First-principles data

r²SCAN gives trigonal Ga3Sc5N7P (space group P3m1, trigonal) a ρ_calc of 4.079 g/cm³, an average nearest-neighbor distance of 2.063 angstrom, a unit-cell parameter a of 3.442 angstrom, a length of lattice vector c of 22.34 angstrom and an average distance from the Sc site to its first coordination shell of 2.095 angstrom. HSE06+D3 gives monoclinic ordered SiS0.5Se1.5 (space group C2/m, monoclinic) (C2/m order with 50% unlike pairs) a ρ_calc of 3.087 g/cm³, an average nearest-neighbor distance of 2.203 angstrom, a unit-cell parameter a of 11.98 angstrom, a unit-cell edge length b of 5.767 angstrom, a length of lattice vector c of 11.93 angstrom and a lattice angle β of the conventional cell of 121.9 degrees. GGA-PBEsol predicts that tetragonal Ni4AuSn5 (space group P4/mmm, tetragonal) has a ρ_calc of 10.11 g/cm³, an average nearest-neighbor distance of 2.756 angstrom, a unit-cell parameter a of 3.144 angstrom, a length of lattice vector c of 17.05 angstrom and an average distance from the Ni site to its first coordination shell of 2.896 angstrom. r²SCAN predicts that rhombohedral ordered ScP0.8Sb0.2 (space group R-3m, rhombohedral) has a ρ_calc of 3.899 g/cm³, an average nearest-neighbor distance of 2.677 angstrom, a unit-cell parameter a of 3.809 angstrom, a length of lattice vector c of 47.83 angstrom and an average distance from the Sc site to its 6 nearest neighbors of 2.720 angstrom. GGA-PBEsol gives MgZn3Se4 (space group P3m1) a ρ_calc of 4.777 g/cm³, an average nearest-neighbor distance of 2.454 angstrom, a unit-cell parameter a of 4.030 angstrom, a length of lattice vector c of 13.26 angstrom and an average distance from the Se site to its 4 nearest neighbors of 2.474 angstrom. GGA-PBEsol gives Fe3Co4Ga (space group P4/mmm) a ρ_calc of 8.831 g/cm³, an average nearest-neighbor distance of 2.418 angstrom, a unit-cell parameter a of 5.619 angstrom, a length of lattice vector c of 2.817 angstrom and an average distance from the Fe site to its 8 nearest neighbors of 2.424 angstrom. r²SCAN+rVV10 predicts that monoclinic ordered GeSe0.5Te0.5 (space group Cm, monoclinic) has a ρ_calc of 5.407 g/cm³, an average nearest-neighbor distance of 2.639 angstrom, a unit-cell parameter a of 13.56 angstrom, a unit-cell edge length b of 7.830 angstrom, a length of lattice vector c of 9.307 angstrom and a lattice angle β of the conventional cell of 119.0 degrees. r²SCAN gives La2Co2Ge (space group R-3m) a ρ_calc of 6.352 g/cm³, an average nearest-neighbor distance of 2.588 angstrom, a unit-cell parameter a of 4.022 angstrom, a length of lattice vector c of 26.22 angstrom and an average distance from the Ge site to its 6 nearest neighbors of 2.394 angstrom. r²SCAN predicts that orthorhombic PbSn2MgTe4 (space group Pmm2, orthorhombic) has a ρ_calc of 6.408 g/cm³, an average nearest-neighbor distance of 3.097 angstrom, a unit-cell parameter a of 4.463 angstrom, a unit-cell edge length b of 6.347 angstrom, a length of lattice vector c of 8.960 angstrom and an average distance from the Mg site to its 2 nearest neighbors of 2.996 angstrom. r²SCAN gives orthorhombic ordered Cd0.5Hg0.5Se (space group Imma, orthorhombic) a ρ_calc of 8.225 g/cm³, an average nearest-neighbor distance of 2.741 angstrom, a unit-cell parameter a of 8.014 angstrom, a unit-cell edge length b of 11.66 angstrom and a length of lattice vector c of 8.138 angstrom. GGA-PBEsol gives cubic platinous bromide (PtBr2) (space group Pa-3, cubic) a ρ_calc of 9.001 g/cm³, an average nearest-neighbor distance of 2.615 angstrom, a unit-cell parameter a of 6.398 angstrom and an average distance from the Pt site to its 6 nearest neighbors of 2.615 angstrom. In the lab, PtBr2 (phase not stated) shows a density of 6.65 g/cm³ (298 K). r²SCAN gives trigonal ordered CdSe0.375Te0.625 (space group P3m1, trigonal) a ρ_calc of 5.609 g/cm³, an average nearest-neighbor distance of 2.737 angstrom, a unit-cell parameter a of 4.526 angstrom, a length of lattice vector c of 29.61 angstrom and an average distance from the Cd site to its 4 nearest neighbors of 2.775 angstrom. GGA-PBEsol predicts that cubic Ta3NbCo8Ga4 (space group Pm-3m, cubic) (spins alternating (001) planes) has a ρ_calc of 11.48 g/cm³ and an average nearest-neighbor distance of 2.558 angstrom. r²SCAN gives Mg4AuCu2Ga (space group R-3m) a ρ_calc of 6.179 g/cm³, an average nearest-neighbor distance of 2.756 angstrom, a unit-cell parameter a of 4.535 angstrom, a length of lattice vector c of 22.22 angstrom and an average distance from the Mg site to its first coordination shell of 2.889 angstrom. r²SCAN gives ZrSiC2 (space group P63mc) a ρ_calc of 4.444 g/cm³, an average nearest-neighbor distance of 1.954 angstrom, a unit-cell parameter a of 3.374 angstrom, a length of lattice vector c of 10.87 angstrom and an average distance from the Zr site to its 4 nearest neighbors of 2.144 angstrom. r²SCAN+rVV10 predicts that monoclinic Hf2S2SeTe (space group Cm, monoclinic) (Cm order with 30% unlike pairs) has a ρ_calc of 6.803 g/cm³, an average nearest-neighbor distance of 2.608 angstrom, a unit-cell parameter a of 12.61 angstrom, a unit-cell edge length b of 7.282 angstrom, a length of lattice vector c of 7.945 angstrom and a lattice angle β of the conventional cell of 122.8 degrees. r²SCAN predicts that ZnBe4S2Se3 (space group I-4m2) has a ρ_calc of 3.908 g/cm³, an average nearest-neighbor distance of 2.207 angstrom, a unit-cell parameter a of 3.637 angstrom, a length of lattice vector c of 25.86 angstrom and an average distance from the Be site to its 4 nearest neighbors of 2.212 angstrom. HSE predicts that monoclinic Y3ScIn4O12 (space group Pm, monoclinic) has a ρ_calc of 6.317 g/cm³, an average nearest-neighbor distance of 2.123 angstrom, a unit-cell parameter a of 5.458 angstrom, a unit-cell edge length b of 8.087 angstrom, a length of lattice vector c of 5.736 angstrom and a lattice angle β of the conventional cell of 91.04 degrees. GGA-PBEsol predicts that orthorhombic Zr3ZnP (space group Cmcm, orthorhombic) has a ρ_calc of 6.405 g/cm³, an average nearest-neighbor distance of 2.574 angstrom, a unit-cell parameter a of 3.914 angstrom, a unit-cell edge length b of 10.25 angstrom, a length of lattice vector c of 9.564 angstrom and an average distance from the Zn site to its 8 nearest neighbors of 2.891 angstrom. r²SCAN gives tetragonal YSc2SnC (space group P4/mmm, tetragonal) a ρ_calc of 5.097 g/cm³, an average nearest-neighbor distance of 2.499 angstrom, a unit-cell parameter a of 4.565 angstrom, a length of lattice vector c of 4.839 angstrom and an average distance from the Sn site to its 12 nearest neighbors of 3.294 angstrom. HSE gives orthorhombic HZnOF (space group Pmn21, orthorhombic) a ρ_calc of 4.577 g/cm³, an average nearest-neighbor distance of 1.430 angstrom, a unit-cell parameter a of 3.113 angstrom, a unit-cell edge length b of 5.137 angstrom, a length of lattice vector c of 4.601 angstrom and an average distance from the Zn site to its 6 nearest neighbors of 2.111 angstrom. r²SCAN gives tetragonal Ti2Ru2CoCuAl2 (space group I-4, tetragonal) a ρ_calc of 7.383 g/cm³, an average nearest-neighbor distance of 2.566 angstrom, a unit-cell parameter a of 5.992 angstrom and a length of lattice vector c of 11.89 angstrom. r²SCAN gives In5GaN4Sb2 (space group Pmm2) a ρ_calc of 6.489 g/cm³, an average nearest-neighbor distance of 2.342 angstrom, a unit-cell parameter a of 3.407 angstrom, a unit-cell edge length b of 3.412 angstrom, a length of lattice vector c of 20.76 angstrom and an average distance from the N site to its 4 nearest neighbors of 2.113 angstrom. r²SCAN predicts that trigonal In5AlSb6 (space group P3m1, trigonal) has a ρ_calc of 5.387 g/cm³, an average nearest-neighbor distance of 2.793 angstrom, a unit-cell parameter a of 4.591 angstrom, a length of lattice vector c of 22.48 angstrom and an average distance from the Sb site to its 4 nearest neighbors of 2.812 angstrom.